First-principles data

| formula | symmetry | case | functional | remark | result |
|---|---|---|---|---|---|
| SiH3SiH2SiH2 adsorbed on a Co/Si-terminated CoSi(100) slab already carrying 3.2 Me-amd per nm² | - | 1.56 nm² cell, Me-amd: N,N'-dimethylacetamidinate | optB88-vdW//rev-vdW-DF2 | the same calculation in rev-vdW-DF2 missed its lab check on clean surfaces; the layer has a lower arrangement that the search missed | E_form using SiH4 gas and H2 gas as references -0.67 eV |
| interstitial Cl in amorphous In-Ga-Zn oxide (In:Ga:Zn = 4:1:1) | - | mean over sites | HISS | a learned potential made the glass; not checked against measurements; a lower hop is often missed; one hop doesn't show how mobile it is | minimum migration barrier for a single Cl hop in the -1 charge state 1.71 eV |
| amorphous Ga-Zn-O with Ga:Zn = 1:1 | - | Zn atom (bonded to 4 O; 3.83 Å from the defect) at interstitial H (charge -1; as a hydroxyl; nearest metals Ga at 2.4 Å, Ga at 2.6 Å, Zn at 2.7 Å, Ga at 2.8 Å and Ga at 2.8 Å) | HSE06 on r2SCAN geometries | such values missed their lab check; a learned potential made the glass; metals trap two of the electrons; the sign means little, as η is near 1 | C_Q (e²qQ/h) of ⁶⁷Zn 8.6 MHz |
| clean Si0.25Ge0.75(001)-2×1 | - | band of the Si-B stretch of BH2 bonded to Si (one mode per cell) at the reacting site after the step BH3(g) → BH2* + H* (at the two atoms of one dimer (bare Si and bare Si)), 2.5 nm² cell | r2SCAN+rVV10 | the product may have lower forms | mean internuclear distance r of the bonds taking part in the stretch 1.943 Å; axial component of the bond's Cartesian interatomic force constant 13.2 eV/Å² |
| Dy2O3 | Ia-3 | Pd on Dy's site, on the 8a site with 6 O neighbours at a mean 2.28 Å | DD-RSH-CAM | the carriers may be the host's own; a charge may not be stable; a further charge may be stable | upper limit of the stable charge-state range 3 e |
| InGaZnO4 (amorphous, low density, 5.24 g/cm³) | - | O atom (neighbours Zn at 1.88 Å (which has 3 O), Zn at 2.00 Å (4 O), Zn at 2.03 Å (4 O), Zn at 2.06 Å (5 O)), defect-free, quenched sample 5, 1 eV broadening, energy scale calibrated to ZnO's measured peak | LAK with a full core hole on r2SCAN geometries | not checked against measurements; a learned potential made the glass | cross section at the 1st of 4 maxima in the O K-edge NEXAFS spectrum 0.86 Mb; absolute height of the 2nd of 4 peaks in the oxygen K-edge absorption spectrum 0.74 Mb; photoabsorption cross-section σ at the 3rd of 4 O K-edge peaks 0.78 Mb; O K-edge absorption cross section at the 4th of 4 peaks 0.45 Mb |
| SiH2SiH2_ads → 2 SiH2_ads on HfSi(210) (Si termination, b < c < a) | - | - | rev-vdW-DF2 | - | d(Si–Si) at the saddle point for the bond being cleaved 3.29 Å; absolute value of the transition-state imaginary frequency, frozen slab 129 cm⁻¹; total net Bader charge of the adsorbed species in the TS geometry -0.94 e; ZPE correction to the forward barrier -0.03 eV |
| ZrSi2(021) slab with one Ti atom substituted at the Zr site 4.6 Å below its Si-terminated surface | - | axes c < a < b | RPBE on rescaled rev-vdW-DF2 geometries | the same calculation in rev-vdW-DF2 missed its lab check on pure metals | energy to replace one zirconium atom with titanium using the elemental solids as reservoirs 0.53 eV |
| gaseous PO2I | - | name: iododioxophosphorus | G0W0@ωB97X-D3(BJ)//ωB97X-D3(BJ) | not checked against measurements | binding energy of occupied level 10, counted from the highest, with levels of like energy grouped 23.4 eV; binding energy of occupied level 11, counted from the highest, with levels of like energy grouped 31.0 eV; binding energy of occupied level 12, counted from the highest, with levels of like energy grouped 32.5 eV |
| O vacancy near the interface of orthorhombic HfO2(100) on amorphous SiO2 | - | 1.8 Å into the orthorhombic HfO2 from interface 1, at a site bonded to 3 Hf, Fermi level at the VBM of orthorhombic HfO2, against O2 molecules | HSE | one site in one model; not checked against measurements | formation energy, charge state +1 2.53 eV; formation energy, charge state 0 6.50 eV; formation energy, charge state -1 11.70 eV; formation energy, charge state -2 16.47 eV |
| HfZrO4 | Pc | Mn on Hf's site, polar orthorhombic phase, Hf and Zr in alternate (001) planes, charge -1, spin 2, about C1 symmetry, nucleus: Hf with 7 O at 2.04 to 2.28 Å, 3.69 Å from the atom with the most spin, mean of 2 alike | r2SCAN on HSE06 geometries | hardly checked against measurements for such a metal; the isotropic part lacks core polarization | isotropic hyperfine coupling constant of ¹⁷⁷Hf 0.66 MHz; ¹⁷⁷Hf anisotropic hyperfine parameter b (A∥ = a + 2b) 0.12 MHz |
| decomposition of adsorbed CHCH(CH)O to adsorbed CHCHO and adsorbed CH on the Ir(100) surface | - | - | rev-vdW-DF2 | this method missed its lab check | activation barrier relative to the adsorbed reactant 0.54 eV |
| gold (Au) | Fm-3m, #225 | Be_Au | RPBE on r2SCAN geometries | not checked against measurements | dissolution energy of Be, referenced to bulk Be 0.37 eV |
| fluorinated monoclinic ZrO2(001), with 7.5 bridging F per nm² | - | recoil ejection of O from the surface, kick along the outward normal to the O atom, which has 3 O-Zr bonds to the surface and lies 1.75 Å below the highest atom, 1.07 nm² cell at 0 K, one trajectory after a recoil of 12.27 eV | r2SCAN molecular dynamics | - | ΔPE at 4.48 fs 0.82 eV; ΔPE at 9.2 fs 2.32 eV; ΔPE at 13.49 fs 4.02 eV; ΔPE at 19.48 fs 6.21 eV; ΔPE at 26.56 fs 7.44 eV; ΔPE at 33.38 fs 8.38 eV |
| La at the coincidence interface of Cu(111) with N-terminated TiN(111) | - | one solute atom per 0.66 nm², matched at 4:3 surface cells, rotated by 30°, TiN strained by -2.4% and -2.4% | RPBE | not checked against measurements; an idealized interface, with no sites tried inside the TiN; may depend strongly on the coverage; the two sides sheared, so it depends on the coverage | segregation energy at the preferred site with respect to the substitutional position in bulk Cu (negative = exothermic) -2.22 eV |
| the reaction acac* → CH3CCHC(CH3)O* + O* on Al/Cu-terminated η2-CuAl(001) (axes b < c < a) | - | acac: acetylacetonate | rev-vdW-DF2 | - | dTS(C-O), breaking bond 1.98 Å; absolute value of the transition-state imaginary frequency, frozen slab 260 cm⁻¹; total net Bader charge of the adsorbed species in the TS geometry -2.53 e; ZPE correction to the forward barrier -0.06 eV |